Crystal	Symmetry	System	Theory	Direction-averaged surface stress (tensile positive) [N/m]
CoGa4	Im-3m	(310) surface plane, outermost layer half a plane of CoGa2, subsurface 2 Ga	DFT (r2SCAN)	0.0
Mg4PdY5	P4/mmm	(101) surface plane, outermost layer YMg, subsurface YMg and YPd	DFT (r2SCAN)	1.2
CuGe3La2Rh2	Amm2	(010) surface plane, outermost layer CuGe3La2Rh2, subsurface CuGe3La2Rh2	DFT (r2SCAN)	1.1
V3S4	C2/m	(20-1) surface, ending in S over VS	DFT (r2SCAN)	0.7
Ag5S4Sb	Cmc2_1	(110) surface plane, outermost layer half a plane of Ag, subsurface half a plane of S, half a plane of S, half a plane of Ag and Ag	DFT (r2SCAN)	-0.3
CsFe3(SeO3)2F6	P-3m1	(0001) surface, ending in half a plane of Cs over 3 O	r²SCAN+U	-0.2
AlB2-type BaGa2	-	(10-10) surface plane, outermost layer half a plane of Ba, subsurface Ga	DFT (r2SCAN)	-0.2
diantimony pentoxide (Sb2O5)	C2/c	(110) surface plane, outermost layer O, subsurface SbO	DFT (r2SCAN)	0.6
CuPt-ordered AlAs2Ga	-	(11-20) surface plane, outermost layer AlAs2Ga, subsurface AlAs2Ga	DFT (r2SCAN)	0.6
Ti2MoSn	P4/mmm	(100) surface, ending in half a plane of Ti over MoSn	DFT (r2SCAN)	1.6
orthorhombic caesium lead bromide	-	(001) surface plane, outermost layer 2 Br, subsurface Br	r²SCAN+rVV10	0.0
Ta3W	Cmmm	(110) surface plane, outermost layer half a plane of TaW, subsurface 2 Ta	DFT (r2SCAN)	3.2